DFT results

r²SCAN+rVV10 gives rhombohedral RbDyS2(0001) on rhombohedral Al2O3(0001) a work per unit area to separate the interface into two free surfaces of 0.483 J/m², a shortest distance across the interface of 2.48 Å and an interface dipole barrier of -2.74 eV. r²SCAN+rVV10 predicts that cubic LiI(110) on cubic InP(110), coincidence cell 2 has a work per unit area to separate the interface into two free surfaces of 0.657 J/m², a shortest distance across the interface of 2.57 Å and an interface dipole barrier of -0.405 eV. r²SCAN+rVV10 gives tetragonal SnO2(100) on orthorhombic PbO(100), coincidence cell 2 a work per unit area to separate the interface into two free surfaces of 0.384 J/m², a shortest distance across the interface of 2.95 Å and an interface dipole barrier of 1.32 eV. r²SCAN+rVV10 gives rhombohedral GeSb2Te4(0001) on monoclinic Ba2TiO4(001) a work per unit area to separate the interface into two free surfaces of 0.291 J/m², a shortest distance across the interface of 3.10 Å and an interface dipole barrier of 0.691 eV. r²SCAN+rVV10 gives cubic Rh(110) on rhombohedral BiAlO3(11-20) (remark: this method failed a lab check: work of separation) a work per unit area to separate the interface into two free surfaces of 2.35 J/m². r²SCAN+rVV10 gives cubic Al(100) on cubic HfB12(100) a work per unit area to separate the interface into two free surfaces of 2.74 J/m², a shortest distance across the interface of 2.11 Å and a contact potential difference of -0.260 eV. r²SCAN+rVV10 gives F-43m AlAs(110) on R-3m CuAlO2(01-12) a work per unit area to separate the interface into two free surfaces of 0.642 J/m², a shortest distance across the interface of 1.81 Å and an interface dipole barrier of 0.681 eV. r²SCAN+rVV10 gives P21/m HfTe3(001) on Fm-3m TaN(100) a work per unit area to separate the interface into two free surfaces of 1.20 J/m², a shortest distance across the interface of 2.96 Å and a contact potential difference of 1.94 eV.